Substitutional cobalt on the silicon site in zinc-blende Si0.5Ge0.5 (an ordered alloy, in its lowest form at each charge) was studied in r²SCAN (remark: not checked against measurements), where its principal value of the isotropic elastic dipole tensor, P, for q = -2 and EF = E_VBM (positive = expansive) equals -0.3 eV.
Within HSE06 on r2SCAN geometries, an O atom (of a hydroxyl; neighbours Ga at 1.89 Å (which has 4 O), Ga at 1.99 Å (5 O); H at 0.985 Å; 0.98 Å from the defect) at interstitial H (charge +1; as a hydroxyl; nearest metals Ga at 2.4 Å, Ga at 2.5 Å, Ga at 2.8 Å, Ga at 3.3 Å and Ga at 3.3 Å) in Ga2O3 with an amorphous structure (remark: such values missed their lab check; a learned potential made the glass; includes a lasting rearrangement of the glass; the sign means little, as η is near 1) is found to have a ¹⁷O quadrupole coupling C_Q (eQV_zz/h) of 6.02 MHz and a quadrupolar asymmetry parameter ηQ of 0.90.
Within r2SCAN+rVV10, one HF molecule on free-standing graphene with a six-atom hole (one ring) whose 6 rim atoms are replaced by O (remark: r2SCAN+rVV10 missed its lab check on the few such cases measured; only a gas that has settled in a well meets a barrier) is found to have a permeation transition-state energy relative to the gas phase of -0.167 eV.
An O atom (neighbours Zn at 1.93 Å (which has 2 O), Zn at 2.05 Å (4 O), In at 2.14 Å (5 O), In at 2.15 Å (5 O); 3.14 Å from the defect) at an O vacancy (charge 0; the missing O was bonded to 1 In and 3 Zn; nearest metals Zn at 1.5 Å, Zn at 1.7 Å, Zn at 1.8 Å, In at 2.3 Å and Zn at 3.3 Å) in amorphous phase of In-Ga-Zn-O with 1:1:4 cation stoichiometry was studied in r²SCAN (remark: not checked against measurements; a learned potential made the glass; with the core hole its sign may differ), where its O 1s binding energy shift in the initial-state approximation, relative to the O mean in the pristine film equals 0.30 eV and its change in the atom's initial-state O 1s binding energy on introducing the defect equals 0.52 eV.
wurtzite GaN with 16.7% Gd on the cation sublattice ((0001) film at +3% biaxial strain, one quasi-random Ga40Gd8N48 cell, single domain) was studied in r2SCAN+rVV10 (remark: this method missed its lab check), where its out-of-plane d33,f of a substrate-clamped film equals 6.72 pm/V.
A primary O recoil in cubic magnesium oxide (space group Fm-3m) (bonded to 6 Mg, 184-atom cell at 0 K, kicked along [0.59 -0.85 -1], 46° from pointing at a bonded neighbour, on a line that passes 0.8 Å from the Mg atom 3.5 Å ahead) was studied in r2SCAN molecular dynamics (remark: this method missed its lab check in oxides; from the kinematics of one head-on collision with a free atom), where its minimum incident Xe ion energy to transfer the threshold displacement energy (any surviving defect) equals 88.3 eV and its threshold electron energy for any lasting knock-on damage equals 207 keV.
Within PBEsol, the arsenic interstitial in wurtzite aluminum nitride (space group P63mc) (in the lowest form on its migration path) (remark: a rival form or path lies close; not checked against measurements) is found to have a relaxation volume of the defect with charge -1, electron chemical potential at the VBM of 23.2 Å^3 and a relaxation volume of the defect with charge -1, electron chemical potential at the CBM of 16.6 Å^3.
Si–O bond hydrolysis of the low-k SiCOH model cluster Si(CH3)2(OH)-OSi(OH)3 in liquid water (3 further explicit waters, in pure water, associative path) was studied in LC-ωPBE-D3(BJ)/SMD//B3LYP-D4 (remark: this method missed its lab check), where its relative Gibbs energy of the pre-reactive complex (25 °C, separated reactants as zero) equals 6.9 kJ mol⁻¹, its Gibbs free energy of the first intermediate (adduct) relative to the separated reactants at 25 °C equals 121.9 kJ mol⁻¹, its ΔG of the second intermediate vs. separated reactants (adduct, 25 °C) equals 111.9 kJ mol⁻¹, its free-energy change from the separated reactants to the third transition state at 25 °C (breaking of the Si-O bond and transfer of 3 H) equals 130.2 kJ mol⁻¹ and its ΔG of the product complex vs. separated reactants (25 °C) equals 21.9 kJ mol⁻¹.
An O atom (neighbours Ga at 1.83 Å (which has 4 O), Zn at 1.95 Å (4 O), In at 2.06 Å (5 O); 2.53 Å from the defect) at an O vacancy (charge 0; the missing O was bonded to 1 In and 2 Zn; nearest metals Zn at 1.9 Å, In at 1.9 Å, Zn at 2.3 Å, Ga at 2.8 Å and Ga at 3.0 Å) in InGaZnO4 with an amorphous structure (1 eV broadening, energy scale calibrated to ZnO's measured peak) was studied in LAK with a full core hole on r2SCAN geometries (remark: not checked against measurements; a learned potential made the glass), where its O K-edge absorption intensity at the top of peak 1 of 4 (as a cross section) equals 0.71 Mb, its O K-edge absorption cross section at the 2nd of 4 peaks equals 0.77 Mb, its absolute height of the 3rd of 4 oxygen K-edge absorption peaks equals 0.88 Mb and its O K-edge absorption cross section at the 4th of 4 peaks equals 0.36 Mb.
the Ti + Te system (two neutral atoms in free space) (lowest electronic state found, head-on collision, by centre-of-mass energy) was studied in scalar-relativistic MP2 (remark: not checked against measurements), where its classical turning point at 3000 eV equals 0.4255 Å.
the rutile polymorph of TiO2 ((100) film strained 25% of the way to the lattice of SnO2, space group Pnn2, the ideal rutile cell's axes) was studied in PBEsol (remark: not checked against measurements; functionals disagree on how polar it is; the cell is polar, so this may be a frozen ferroelectric's response; undoped rutile TiO2 comes out much too soft), where its ionic polarization calculated from formal charges equals 24.5 μC/cm2.
Interstitial W in wurtzite GaN (space group P63mc) (net spin 1 μB at charge +1 and 0 μB at charge 0) was studied in DD-r2SCAN (remark: the same atoms are lower as another defect), where its generalized coordinate change ΔQ, charge states +1/0 equals 2.32 amu^½ Å and its peak atomic displacement for the +1/0 charge-state pair equals 0.10 Å.
Within r²SCAN, an Mg atom dissolved interstitially in amorphous TiN (relaxed from the largest voids, mean over sites) (remark: a learned potential made the glass) is found to have a Bader charge of Mg at its equilibrium site of 1.67 e, a Bader atomic volume of Mg in the relaxed resting position of 5.0 Å^3, a magnetic moment of Mg at rest (not at a saddle point) of 0.0 Bohr magnetons and an equilibrium distance between Mg and the closest atom of 2.01 Å.
A pair made of zinc at a substitutional site and a single vacancy in diamond cubic silicon (space group Fd-3m) (net spin 0 μB at charge 0 and 1 μB at charge -1) was studied in HISS (remark: it has rearranged away from the named sites), where its generalized coordinate change ΔQ, charge states 0/-1 equals 11.43 amu^½ Å and its peak atomic displacement for the 0/-1 charge-state pair equals 1.31 Å.
Within r2SCAN-D4//ωB97X-D3(BJ), gaseous V(NMe2)2 (name: bis(dimethylamido)vanadium) (remark: not checked against measurements; a ground state's spin is unsure) is found to have an electron affinity E(optimized neutral) − E(optimized anion) of 0.30 eV and an anion VDE of 0.80 eV.
cleavage of the Si–O bond in Si(CH3)3-OH, a molecular model of low-k organosilicate glass, by aqueous HF (3 further explicit waters, etchant at 1 mol/L, direct path with no adduct) was studied in ωB97M-V/C-PCM//B3LYP-D4 (remark: this method missed its lab check; the change with temperature is unreliable), where its decadic logarithm of the Eyring–Polanyi rate per bond in s⁻¹ at 80 °C with etchant at 1 mol dm⁻³ equals -6.0.
gaseous SnMe3(NC4H8) (name: trimethyl(pyrrolidino)tin) was studied in ωB97X-D3(BJ), where its distance from the Sn centre to the nearest ligand C atom equals 2.127 Å, its longest Sn–C distance from the central atom to a ligand equals 2.138 Å, its Sn–N distance equals 2.029 Å, its minimum C-Sn-C angle equals 111 degrees, its widest C–Sn–C angle equals 113 degrees and its smallest C–Sn–N valence angle equals 106 degrees.
the gas-phase reaction La(iPr)3 → La(iPr)2 + iPr was studied in a collision-limit estimate on ωB97M(2)//PBE0-D3(BJ) (remark: not checked against measurements), where its log10 k∞ (s⁻¹), upper bound, 200 °C equals -7.3, its log10 k∞ (s⁻¹), upper bound, 300 °C equals -2.5 and its log10 k∞ (s⁻¹), upper bound, 400 °C equals 0.8.
Within r²SCAN, vacancy-mediated hafnium diffusion in cubic molybdenum (space group Im-3m) (on Mo's site, paired with a vacancy of Mo) (remark: not checked against measurements) is found to have a 3D migration barrier of 1.42 eV, a highest saddle-point energy for solute jumps, relative to the most stable solute–vacancy pair of 0.96 eV and a vacancy–solute binding energy, positive for attraction of 0.09 eV.
Substitutional bismuth on the silicon site in beta-silicon nitride (net spin 0 μB at charge +1 and 1 μB at charge 0) was studied in DD-r2SCAN (remark: one charge is never the lowest (negative U); such values missed their lab check), where its emission bandwidth at 0 K for electron capture by a center of charge +1 equals 0.64 eV and its FWHM at 0 K of the luminescence from hole capture by a centre of charge 0 equals 0.60 eV.
Within rev-vdW-DF2 on r2SCAN+rVV10 geometries, one Xe atom in compacted amorphous SiO2 (at one cell's bottleneck, in a ring of 8 Si and 8 O atoms, centred 1.76 Å from the nearest atom of the undisturbed glass, closest contact Xe to O 2.69 Å) (remark: not checked against measurements; the glass is a bond-switching model) is found to have a permeation barrier (highest point on the lowest-barrier path through the glass, relative to the free gas) of 3.18 eV and a bottleneck energy of the easiest diffusion path through the glass, relative to the most stable site of 3.05 eV.
layered hexagonal (held flat) Al0.75Sc0.25N with P on 8.33% of the anion sites (stress-free, one quasi-random Al36Sc12P4N44 cell) was studied in HSE06 on r2SCAN+rVV10 geometries (remark: not checked against measurements), where its relative energy with respect to the wurtzite phase equals 215.5 meV per formula unit.
Within ωB97M-V//ωB97X-D3(BJ), gaseous MoCl4(NHMe) (name: tetrachloro(methylamido)molybdenum) (remark: not checked against measurements) is found to have an adiabatic ionization energy of 8.92 eV.
a freestanding (011)-oriented nonpolar Pbcn Hf0.5Zr0.5O2 thin film with a thickness of 5 cation layers (indexed on a 4.9 × 5.7 × 5.2 Å cell, Hf and Zr in alternate planes, bare) was studied in r2SCAN+rVV10 (remark: not checked against measurements; it may have no barrier to the lower form; only metastable; the k-mesh can miss a band edge), where its higher of the two faces' vacuum levels minus the valence band edge energy equals 6.74 eV, its ionization energy of the surface with the lower vacuum level equals 6.45 eV, its electron affinity referenced to the higher of the slab's two vacuum levels equals 2.34 eV, its electron affinity relative to the lower of the film's two vacuum levels equals 2.05 eV and its theoretical electronic band gap (counting any surface states) equals 4.40 eV.